| Crystal | Space group | Case | Functional | Remark | Result |
|---|---|---|---|---|---|
| In2CuMnS4 | No. 121 | Mn-site Re, site fraction 1/4 | DFT-r2SCAN | - | energy of substitution 3.45 eV |
| Ge8SSe2Te5 | No. 1 | neutral Se vacancy (site 2 of 2), 48-atom supercell, referenced to the pure elements | DFT-HSE06 | doubtful: it includes the strain energy of another functional's geometry | ΔE_f 2.45 eV |
| discandium trisulfide | - | S-site Se (3-fold site) in a sheet, site fraction 1/21 | HSEsol | - | IP 7.72 eV |
| Au3InSb2 | No. 139 | (110) surface, 11.2 Å thick film | DFT-PBEsol | - | density of states within about 0.2 eV of the Fermi energy 0.477 states/eV per atom |